Simulation summary

- Y6Pt13Al4 in Im-3m, cubic, r2SCAN-optimized geometry: r2SCAN + Boltzmann transport with a constant mean free path (remark: this method missed its lab check) ordinary weak-field Hall coefficient at 295 K (negative if electron-like) 4.79 ×10⁻¹⁰ m³/C
- freestanding (010)-oriented HfO2 thin film 6 cation layers thick, cut from the ferroelectric orthorhombic Pca2_1 phase, polar axis along c, under -3% biaxial strain, clean surfaces: HSE06 on r2SCAN+rVV10 geometries (remark: not checked against measurements; the k-mesh can miss a band edge) ionisation energy (mean of both faces) 8.49 eV, electron affinity (mean of both faces) 3.21 eV, theoretical band gap (counting any surface states) 5.28 eV
- Al6Re in Cmcm, Re vacancy: RPBE + transition-state theory with r2SCAN vibrations (remark: the same calculation in r2SCAN missed its lab check on diffusion in compounds; a lower path may exist; may not be converged with the cell's size) log10 of the defect's own diffusion coefficient in cm²/s at 300 °C (along a) -35.4
- Si0.5Ge0.5(100) 2×1 with a single Cl bonded to each dimer atom, etch step Cl2(g) → Cl (held as an anion, near the surface but with no covalent bond to it) + Cl (on the site's own Ge and its neighbour Si), with the surface's Ge-Si (the named bond) parted (the first reaction of Cl2 near the Ge-Si dimer bond of (*Si)2(*SiCl)GeCl), one Si at the site coordinated before the step to Cl at 2.04 Å and Ge at 2.38, 2.39 and 2.46 Å, 1.22 nm² simulation cell: RPBE//r2SCAN+rVV10 (remark: r2SCAN+rVV10 missed its lab check on barriers; another bond may react more easily; one random arrangement of the alloy) activation barrier (from the adsorbed state) 1.01 eV, transition-state energy (relative to the separated reactants) 1.13 eV, reverse barrier 0.40 eV, overall barrier (largest rise from any state to a later one) 1.13 eV
- gas-phase dissociative ionization e⁻ + TiCl3(NEt2) → TiCl3 + NEt2⁺ (rearranged) + 2 e⁻: r2SCAN-D4//ωB97X-D3(BJ) (remark: not checked against measurements) thermochemical threshold energy at 0 K 8.44 eV
- RuAl in Pm-3m, B trapped at a vacancy of Al, B next to 8 Ru and 6 Al, including the vacancy's formation, B taken from B2H6 with release of H2, removed Al referred to the pure element: r2SCAN+rVV10 on rescaled r2SCAN geometries (remark: not checked against measurements) solution energy (without zero-point energy) 2.22 eV, solution energy (with zero-point energy from r2SCAN) 1.82 eV
- SiC (silicon carbide) in F-43m, cubic, knocked-on carbon atom, E_PKA = 24.8 eV, one run, T = 0 K, 184 atoms, CN = 4 (Si), initial velocity ≈3° off [110] and 33° off the PKA→bonded neighbor vector, impact parameter b = 0.2 Å to C 3.1 Å ahead: r2SCAN molecular dynamics distance of the struck atom from its site (at 269.81 fs) 1.91 Å
- hydroxylated m-ZrO2(-111) with 4.5 × 10¹⁴ bridging OH/cm², reaction O-[C3H9Si]* + MoCl5 → O-MoCl4* + [C3H9Si]Cl at a full inhibitor layer of (dimethylamino)trimethylsilane (bound by SiMe3(NMe2) + H* → SiC3H9* + C2H7N; 3.0 per nm²), less one molecule per cell,, supercell area of 1.33 nm²: optB88-vdW//r2SCAN+rVV10 (remark: not checked against measurements; an unconfirmed saddle; other bonds change too) transition-state energy (relative to the separated reactants) -0.77 eV, activation barrier (from the adsorbed state) 1.21 eV